{"formula": "Al adatom on the Al-terminated D0_22 Al3Nb(001) surface", "case": "bulk-truncated surface, most stable termination", "xc": "RPBE + transition-state theory with r2SCAN vibrations", "remark": "the same calculation in r2SCAN missed its lab check on pure metals' adatoms; this ideal face wouldn't be stable in equilibrium", "common logarithm of the diffusion coefficient of the individual defect in cm²/s at 300 °C": -8.5}
{"formula": "Gd-substituted polar orthorhombic ZrO2 with Gd on 6.25% of cation sites and 1.56% of the O sites vacant to compensate it", "case": "ε = -1% (biaxial), (111) film, Zr30Gd2O63 SQS supercell, uniform P reversal, spacer and polar layers trading places", "xc": "r2SCAN meta-GGA", "remark": "the same calculation in r2SCAN+rVV10 missed its lab check; real films switch at far lower fields", "ideal coercive field from the steepest point of the switching energy profile, forward [MV/cm]": 4.9, "intrinsic coercive field for backward switching, from the steepest slope of the energy path [MV/cm]": 4.2}
{"formula": "reaction Co(Cp)* + H* → Co* + CpH* on Al/Co-terminated CoAl(110)", "xc": "r2SCAN+rVV10//rev-vdW-DF2", "remark": "the same calculation in rev-vdW-DF2 missed its lab check; the energy of spin polarization is rev-vdW-DF2's; may be too high, as its change with spin is borrowed; the saddle is only one stage's, and another may be higher; the barrier may be too low, as DFT didn't follow the whole path; DFT didn't follow the whole path; the slab's lower magnetic state isn't used", "E_TS − E_IS, with the reactants adsorbed separately as the initial state [eV]": 2.23}
{"formula": "rutile TiO2 with 2 Al_Ti and 1 V_O per 16-f.u. cell", "case": "lowest arrangement found, (110) film strained 50% of the way to the lattice of MoO2, space group Cm, the ideal rutile cell's axes a ≤ b, single domain at 0 K and fixed strain", "xc": "DFT-LDA", "remark": "the same calculation in r2SCAN+rVV10 missed its lab check; the rutile cell can't hold a distortion that may lower it; for one orientation of the dopants; the cell is polar, so this may be a frozen ferroelectric's response; undoped rutile TiO2 comes out much too soft", "isotropic average of the static dielectric tensor": 133, "static ε_r perpendicular to the film surface": 53.9, "static dielectric constant along a": 94.3, "total (electronic + ionic) dielectric constant along b": 94.3, "c-axis static κ": 209}